Calculated properties

MnPdCu4 in F-43m, Re substitutional on Mn, sublattice concentration 1/4; PBEsol; substitution energy E_sub 1.10 eV
Ta2WMoO11 in R3m, sheet, 1 layer; LDA (remark: doubtful: it includes the strain energy of another functional's geometry); formation energy per atom -2.66 eV atom⁻¹
Mo2SeTe3 in P2/m, sheet, 1 layer; r²SCAN+rVV10; formation energy per atom -0.33 eV atom⁻¹
Ca4TiN4 in P-1, As substitutional on N (site 2 of 4), sublattice concentration 1/16; B1WC; calculated largest energy gap near the Fermi level 2.252 eV; calculated energy gap between occupied and unoccupied states 2.252 eV
(0001) EuHg3 surface in P63/mmc, slab thickness = 7.6 Å; PBEsol (remark: not the ground state); magnetic moment per atom 1.84 Bohr magnetons per atom
LaCoAl in P21/c; PBEsol; near-Fermi-level density of states (DOS, window half-width ≈ 0.4 eV) 0.691 states/eV per atom
Rb2MgMnF6 in Fm-3m; r2SCAN; calculated largest energy gap near the Fermi level 4.096 eV; calculated energy gap between occupied and unoccupied states 4.096 eV
ZnO in Pbca, (100) surface, 8.2 Å film; PBEsol; calculated bandgap energy 1.21 eV; vs measured: bulk ZnO (hexagonal): band gap 3.3 eV (298 K, direct, approximate)
PbSnPo2 in R-3m; PET-MAD-S 1.6 (machine-learned potential); atomic volume 35.8 Å3/atom
W2Co2Cu3Ni in Fmmm; AM05 (remark: doubtful: it includes the strain energy of another functional's geometry); formation energy per atom 0.32 eV atom⁻¹
ScBi2S4Cl in C2/m, (010) surface, 9.8 Å film; HISS; calculated bandgap energy 2.06 eV
BaPd2Al5 in Immm, neutral H in an interstitial position, cell size N_atoms = 32; r2SCAN; near-Fermi-level density of states (DOS, window half-width ≈ 0.4 eV) 0.292 states/eV per atom